Computed values

amorphous In-Ga-Zn oxide (In:Ga:Zn = 2:1:1), In atom (bonded to 5 O; to 6 O without the defect; 2.60 Å from the defect) at an O vacancy with one H 3.4 Å away (charge -1; as H on metal; the missing O was bonded to 3 In and 1 Zn; the metals nearest to the vacant site are Ga at 1.6 Å, In at 1.7 Å, In at 2.4 Å, Zn at 3.0 Å and In at 3.6 Å) by r2SCAN meta-GGA (remark: not checked against measurements; a learned potential made the glass; metals trap two of the electrons, and in HSE06 such forms are almost never as stable as charge +1; without the cell's charged background, about 0.2 eV higher per unit of positive charge; with the core hole its sign may differ) → In 1s binding energy shift in the initial-state approximation, relative to the In mean in the pristine film -0.04 eV, initial-state In 1s core-level shift (CLS) from the same atom's binding energy in the pristine structure -0.19 eV
a-InGaZnO (In:Ga:Zn = 4:2:3), In atom (bonded to 6 O; 3.81 Å from the defect) at interstitial H (charge -1; as H on metal; nearest metals Zn at 1.6 Å, In at 2.0 Å, Zn at 2.7 Å, Zn at 2.8 Å and Zn at 3.1 Å) by r2SCAN meta-GGA (remark: not checked against measurements; a learned potential made the glass; usually not the lowest form at this charge; includes a lasting rearrangement of the glass; without the cell's charged background, about 0.2 eV higher per unit of positive charge; with the core hole its sign may differ) → In 1s binding energy shift in the initial-state approximation, relative to the In mean in the pristine film 0.25 eV, initial-state In 1s core-level shift (CLS) from the same atom's binding energy in the pristine structure 0.03 eV
amorphous In-Ga oxide (In:Ga = 3:1), In atom (bonded to 5 O; 3.56 Å from the defect) at interstitial H (charge +1; as a hydroxyl; nearest metals Ga at 2.5 Å, In at 2.5 Å, Ga at 2.7 Å, In at 2.7 Å and Ga at 3.0 Å) by r2SCAN meta-GGA (remark: not checked against measurements; a learned potential made the glass; includes a lasting rearrangement of the glass; without the cell's charged background, about 0.2 eV higher per unit of positive charge; with the core hole its sign may differ) → In 1s binding energy shift in the initial-state approximation, relative to the In mean in the pristine film -0.01 eV, initial-state In 1s core-level shift (CLS) from the same atom's binding energy in the pristine structure -0.19 eV
amorphous In-Zn oxide (In:Zn = 2:1), In atom (bonded to 6 O; 2.88 Å from the defect) at interstitial H (charge -1; as a hydroxyl; nearest metals Zn at 2.5 Å, Zn at 2.6 Å, In at 2.7 Å, In at 2.8 Å and In at 2.9 Å) by r2SCAN meta-GGA (remark: not checked against measurements; a learned potential made the glass; metals trap two of the electrons, and in HSE06 such forms are almost never as stable as charge +1; includes a lasting rearrangement of the glass; without the cell's charged background, about 0.2 eV higher per unit of positive charge; with the core hole its sign may differ) → In 1s binding energy shift in the initial-state approximation, relative to the In mean in the pristine film -0.33 eV, initial-state In 1s core-level shift (CLS) from the same atom's binding energy in the pristine structure -0.05 eV
a-InGaZnO (In:Ga:Zn = 3:1:2), In atom (bonded to 5 O; to 6 O without the defect; 3.19 Å from the defect) at an O vacancy holding two H (charge +2; as one H on metal and a hydroxyl; the missing O was bonded to 4 In; nearest metals In at 2.1 Å, In at 2.3 Å, In at 2.3 Å, In at 2.6 Å and Ga at 3.5 Å) by r2SCAN meta-GGA (remark: not checked against measurements; a learned potential made the glass; without the cell's charged background, about 0.2 eV higher per unit of positive charge; with the core hole its sign may differ) → In 1s binding energy shift in the initial-state approximation, relative to the In mean in the pristine film -0.48 eV, initial-state In 1s core-level shift (CLS) from the same atom's binding energy in the pristine structure -0.12 eV
amorphous In2O3 (a-In2O3), In atom (neighbours O at 2.10, 2.11, 2.12 and 2.16 Å; H at 1.99 Å; nearest metal In at 3.09 Å; 1.99 Å from the defect) at an O vacancy holding two H (charge 0; as two H on metals; the missing O was bonded to 4 In; nearest metals In at 2.0 Å, In at 2.2 Å, In at 2.3 Å, In at 2.4 Å and In at 3.3 Å) by r2SCAN meta-GGA (remark: not checked against measurements; a learned potential made the glass; with the core hole its sign may differ) → In 1s binding energy shift in the initial-state approximation, relative to the In mean in the pristine film 0.49 eV, initial-state In 1s core-level shift (CLS) from the same atom's binding energy in the pristine structure 0.23 eV
a-InGaZnO (In:Ga:Zn = 1:2:1), In atom (bonded to 5 O; 2.85 Å from the defect) at an O vacancy (charge 0; the missing O was bonded to 1 In and 2 Ga; nearest metals Ga at 1.6 Å, Ga at 1.6 Å, In at 2.9 Å, Ga at 3.1 Å and Zn at 3.1 Å) by r2SCAN meta-GGA (remark: not checked against measurements; a learned potential made the glass; with the core hole its sign may differ) → In 1s binding energy shift in the initial-state approximation, relative to the In mean in the pristine film -0.34 eV, initial-state In 1s core-level shift (CLS) from the same atom's binding energy in the pristine structure -0.02 eV
amorphous indium-gallium oxide (2:1 In:Ga), In atom (bonded to 6 O; 3.21 Å from the defect) at an O vacancy holding one H (charge -1; as H on metal; the missing O was bonded to 1 In and 2 Ga; nearest metals Ga at 1.7 Å, Ga at 1.9 Å, In at 1.9 Å, In at 3.2 Å and In at 3.3 Å) by r2SCAN meta-GGA (remark: not checked against measurements; a learned potential made the glass; it may ionize in a larger cell; metals trap two of the electrons, and in HSE06 such forms are almost never as stable as charge +1; without the cell's charged background, about 0.2 eV higher per unit of positive charge; with the core hole its sign may differ) → In 1s binding energy shift in the initial-state approximation, relative to the In mean in the pristine film 0.11 eV, initial-state In 1s core-level shift (CLS) from the same atom's binding energy in the pristine structure -0.16 eV
a-InGaZnO (In:Ga:Zn = 1:3:6), In atom (with a share of the trapped electrons; neighbours O at 2.13, 2.17, 2.27 and 2.36 Å; nearest metal Zn at 2.61 Å; 5.11 Å from the defect) at an O vacancy holding one H (charge -1; as H on metal; the missing O was bonded to 1 Ga and 2 Zn; nearest metals Ga at 1.8 Å, Zn at 1.9 Å, Zn at 2.5 Å, Ga at 2.9 Å and Zn at 3.4 Å) by r2SCAN meta-GGA (remark: not checked against measurements; a learned potential made the glass; it may ionize in a larger cell; metals trap two of the electrons, and in HSE06 such forms are almost never as stable as charge +1; without the cell's charged background, about 0.2 eV higher per unit of positive charge; with the core hole its sign may differ) → In 1s binding energy shift in the initial-state approximation, relative to the In mean in the pristine film -0.21 eV, initial-state In 1s core-level shift (CLS) from the same atom's binding energy in the pristine structure -0.14 eV
amorphous indium-zinc oxide (1:2 In:Zn), In atom (with a share of the trapped electrons; neighbours O at 2.08, 2.08, 2.32 and 2.36 Å; nearest metal In at 2.91 Å; 3.43 Å from the defect) at interstitial H (charge -1; as a hydroxyl; nearest metals Zn at 2.5 Å, Zn at 2.6 Å, Zn at 2.7 Å, Zn at 2.8 Å and Zn at 2.9 Å) by r2SCAN meta-GGA (remark: not checked against measurements; a learned potential made the glass; it may ionize in a larger cell; metals trap two of the electrons, and in HSE06 such forms are almost never as stable as charge +1; includes a lasting rearrangement of the glass; without the cell's charged background, about 0.2 eV higher per unit of positive charge; with the core hole its sign may differ) → In 1s binding energy shift in the initial-state approximation, relative to the In mean in the pristine film 0.18 eV, initial-state In 1s core-level shift (CLS) from the same atom's binding energy in the pristine structure 0.51 eV
amorphous In-Ga oxide (In:Ga = 1:2), In atom (bonded to 6 O; 3.08 Å from the defect) at interstitial H (charge -1; as a hydroxyl; nearest metals Ga at 2.4 Å, Ga at 2.4 Å, Ga at 2.5 Å, In at 2.6 Å and Ga at 3.1 Å) by r2SCAN meta-GGA (remark: not checked against measurements; a learned potential made the glass; metals trap two of the electrons, and in HSE06 such forms are almost never as stable as charge +1; includes a lasting rearrangement of the glass; without the cell's charged background, about 0.2 eV higher per unit of positive charge; with the core hole its sign may differ) → In 1s binding energy shift in the initial-state approximation, relative to the In mean in the pristine film -0.15 eV, initial-state In 1s core-level shift (CLS) from the same atom's binding energy in the pristine structure 0.14 eV
a-InGaZnO (In:Ga:Zn = 3:1:1), In atom (bonded to 6 O; 2.60 Å from the defect) at interstitial H (charge +1; as a hydroxyl; nearest metals In at 2.6 Å, Ga at 2.7 Å, In at 2.7 Å, In at 2.9 Å and In at 3.0 Å) by r2SCAN meta-GGA (remark: not checked against measurements; a learned potential made the glass; without the cell's charged background, about 0.2 eV higher per unit of positive charge; with the core hole its sign may differ) → In 1s binding energy shift in the initial-state approximation, relative to the In mean in the pristine film 0.35 eV, initial-state In 1s core-level shift (CLS) from the same atom's binding energy in the pristine structure 0.20 eV
amorphous In-Ga-Zn oxide (In:Ga:Zn = 5:1:6), In atom (bonded to 5 O; to 6 O without the defect; 3.91 Å from the defect) at interstitial H (charge -1; as a hydroxyl; nearest metals Zn at 2.3 Å, Zn at 2.4 Å, Zn at 2.5 Å, In at 2.5 Å and Zn at 2.8 Å) by r2SCAN meta-GGA (remark: not checked against measurements; a learned potential made the glass; it may ionize in a larger cell; metals trap two of the electrons, and in HSE06 such forms are almost never as stable as charge +1; without the cell's charged background, about 0.2 eV higher per unit of positive charge; with the core hole its sign may differ) → In 1s binding energy shift in the initial-state approximation, relative to the In mean in the pristine film 0.51 eV, initial-state In 1s core-level shift (CLS) from the same atom's binding energy in the pristine structure 0.48 eV
a-InGaZnO (In:Ga:Zn = 4:1:1), In atom (bonded to 5 O; 3.63 Å from the defect) at an O vacancy with one H 4.1 Å away (charge -1; as H on metal; the missing O was bonded to 3 In and 1 Ga; the metals nearest to the vacant site are In at 1.6 Å, In at 1.7 Å, In at 2.5 Å, In at 3.3 Å and In at 3.4 Å) by r2SCAN meta-GGA (remark: not checked against measurements; a learned potential made the glass; it may ionize in a larger cell; metals trap two of the electrons, and in HSE06 such forms are almost never as stable as charge +1; without the cell's charged background, about 0.2 eV higher per unit of positive charge; with the core hole its sign may differ) → In 1s binding energy shift in the initial-state approximation, relative to the In mean in the pristine film 0.09 eV, initial-state In 1s core-level shift (CLS) from the same atom's binding energy in the pristine structure -0.02 eV
a-InGaZnO (In:Ga:Zn = 3:2:1), In atom (bonded to 6 O; 3.47 Å from the defect) at an O vacancy with one H 6.8 Å away (charge +1; as H on metal; the missing O was bonded to 2 In, 1 Ga and 1 Zn; the metals nearest to the vacant site are Zn at 1.9 Å, In at 1.9 Å, Ga at 2.3 Å, In at 2.5 Å and In at 3.4 Å) by r2SCAN meta-GGA (remark: not checked against measurements; a learned potential made the glass; includes a lasting rearrangement of the glass; without the cell's charged background, about 0.2 eV higher per unit of positive charge; with the core hole its sign may differ) → In 1s binding energy shift in the initial-state approximation, relative to the In mean in the pristine film -0.17 eV, initial-state In 1s core-level shift (CLS) from the same atom's binding energy in the pristine structure -0.13 eV
amorphous InGaZnO4 (cooled at 3 K/ps), In atom (bonded to 5 O; 3.36 Å from the defect) at interstitial H (charge +1; as a hydroxyl; nearest metals Ga at 2.4 Å, Zn at 2.5 Å, In at 2.6 Å, In at 3.1 Å and Zn at 3.1 Å) by r2SCAN meta-GGA (remark: not checked against measurements; a learned potential made the glass; without the cell's charged background, about 0.2 eV higher per unit of positive charge; with the core hole its sign may differ) → In 1s binding energy shift in the initial-state approximation, relative to the In mean in the pristine film 0.50 eV, initial-state In 1s core-level shift (CLS) from the same atom's binding energy in the pristine structure 0.16 eV
amorphous indium-gallium oxide (1:1 In:Ga), In atom (bonded to 5 O; 3.78 Å from the defect) at interstitial H (charge -1; as H on metal; nearest metals In at 1.7 Å, Ga at 2.7 Å, In at 2.8 Å, Ga at 2.8 Å and Ga at 3.4 Å) by r2SCAN meta-GGA (remark: not checked against measurements; a learned potential made the glass; usually not the lowest form at this charge; without the cell's charged background, about 0.2 eV higher per unit of positive charge; with the core hole its sign may differ) → In 1s binding energy shift in the initial-state approximation, relative to the In mean in the pristine film 0.22 eV, initial-state In 1s core-level shift (CLS) from the same atom's binding energy in the pristine structure 0.04 eV
amorphous indium-gallium oxide (1:5 In:Ga), In atom (with a share of the trapped electrons; neighbours O at 2.14, 2.20 and 2.22 Å; nearest metal Ga at 2.70 Å; 2.21 Å from the defect) at an O vacancy holding one H (charge -1; as H on metal; the missing O was bonded to 1 In and 2 Ga; nearest metals Ga at 1.6 Å, Ga at 2.0 Å, In at 2.2 Å, Ga at 3.3 Å and Ga at 3.3 Å) by r2SCAN meta-GGA (remark: not checked against measurements; a learned potential made the glass; metals trap two of the electrons, and in HSE06 such forms are almost never as stable as charge +1; without the cell's charged background, about 0.2 eV higher per unit of positive charge; with the core hole its sign may differ) → In 1s binding energy shift in the initial-state approximation, relative to the In mean in the pristine film 0.13 eV, initial-state In 1s core-level shift (CLS) from the same atom's binding energy in the pristine structure -0.12 eV
a-InGaZnO (In:Ga:Zn = 10:1:1), In atom (bonded to 6 O; 3.95 Å from the defect) at an O vacancy holding two H (charge 0; as two H on metals; the missing O was bonded to 2 In and 1 Ga; nearest metals In at 1.8 Å, In at 2.1 Å, Ga at 2.9 Å, In at 3.2 Å and In at 3.5 Å) by r2SCAN meta-GGA (remark: not checked against measurements; a learned potential made the glass; with the core hole its sign may differ) → In 1s binding energy shift in the initial-state approximation, relative to the In mean in the pristine film 0.29 eV, initial-state In 1s core-level shift (CLS) from the same atom's binding energy in the pristine structure 0.10 eV
amorphous In-Ga-Zn oxide (In:Ga:Zn = 1:3:2), In atom (bonded to 6 O; 3.84 Å from the defect) at interstitial H (charge -1; as a hydroxyl; nearest metals Zn at 2.4 Å, Zn at 2.4 Å, Zn at 2.4 Å, Ga at 2.6 Å and In at 2.7 Å) by r2SCAN meta-GGA (remark: not checked against measurements; a learned potential made the glass; metals trap two of the electrons, and in HSE06 such forms are almost never as stable as charge +1; includes a lasting rearrangement of the glass; without the cell's charged background, about 0.2 eV higher per unit of positive charge; with the core hole its sign may differ) → In 1s binding energy shift in the initial-state approximation, relative to the In mean in the pristine film 0.09 eV, initial-state In 1s core-level shift (CLS) from the same atom's binding energy in the pristine structure -0.18 eV
amorphous indium-zinc oxide (5:1 In:Zn), In atom (bonded to 6 O; 3.64 Å from the defect) at an O vacancy holding one H (charge -1; as H on metal; the missing O was bonded to 3 In; nearest metals In at 1.7 Å, In at 1.9 Å, In at 2.3 Å, Zn at 3.0 Å and In at 3.8 Å) by r2SCAN meta-GGA (remark: not checked against measurements; a learned potential made the glass; it may ionize in a larger cell; metals trap two of the electrons, and in HSE06 such forms are almost never as stable as charge +1; without the cell's charged background, about 0.2 eV higher per unit of positive charge; with the core hole its sign may differ) → In 1s binding energy shift in the initial-state approximation, relative to the In mean in the pristine film -0.25 eV, initial-state In 1s core-level shift (CLS) from the same atom's binding energy in the pristine structure -0.03 eV
a-InGaZnO (In:Ga:Zn = 2:1:2), In atom (bonded to 5 O; 2.96 Å from the defect) at interstitial H (charge +1; as a hydroxyl; nearest metals In at 2.6 Å, In at 2.7 Å, Ga at 2.7 Å, In at 2.8 Å and In at 3.0 Å) by r2SCAN meta-GGA (remark: not checked against measurements; a learned potential made the glass; without the cell's charged background, about 0.2 eV higher per unit of positive charge; with the core hole its sign may differ) → In 1s binding energy shift in the initial-state approximation, relative to the In mean in the pristine film -0.11 eV, initial-state In 1s core-level shift (CLS) from the same atom's binding energy in the pristine structure 0.11 eV
a-InGaZnO (In:Ga:Zn = 1:4:1), In atom (bonded to 5 O and 1 H; to 6 O without the defect; 1.87 Å from the defect) at an O vacancy holding one H (charge +1; as H on metal; the missing O was bonded to 1 In, 1 Ga and 1 Zn; nearest metals Ga at 1.9 Å, In at 2.1 Å, Zn at 2.2 Å, Ga at 3.5 Å and Zn at 3.6 Å) by r2SCAN meta-GGA (remark: not checked against measurements; a learned potential made the glass; without the cell's charged background, about 0.2 eV higher per unit of positive charge; with the core hole its sign may differ) → In 1s binding energy shift in the initial-state approximation, relative to the In mean in the pristine film 0.45 eV, initial-state In 1s core-level shift (CLS) from the same atom's binding energy in the pristine structure 0.61 eV
a-InGaZnO (In:Ga:Zn = 2:3:1), In atom (bonded to 4 O and 1 H; to 5 O without the defect; 1.90 Å from the defect) at interstitial H (charge -1; as H on metal; nearest metals Ga at 1.6 Å, In at 1.9 Å, Ga at 2.9 Å, In at 3.3 Å and Ga at 3.4 Å) by r2SCAN meta-GGA (remark: not checked against measurements; a learned potential made the glass; usually not the lowest form at this charge; includes a lasting rearrangement of the glass; without the cell's charged background, about 0.2 eV higher per unit of positive charge; with the core hole its sign may differ) → In 1s binding energy shift in the initial-state approximation, relative to the In mean in the pristine film 0.68 eV, initial-state In 1s core-level shift (CLS) from the same atom's binding energy in the pristine structure 0.51 eV